DFT results

InGaZnO4 in the amorphous phase, O atom (bonded to 2 Ga and 1 Zn; 3.74 Å from the defect) at interstitial H (charge +1; as a hydroxyl; nearest metals Zn at 2.3 Å, Ga at 2.4 Å, Zn at 2.8 Å, In at 3.0 Å and Ga at 3.1 Å) by LAK on r2SCAN geometries (remark: such values missed their lab check; a learned potential made the glass; the structure isn't a minimum in HSE06; includes a lasting rearrangement of the glass) => ¹⁷O QCC (C_Q) 4.32 MHz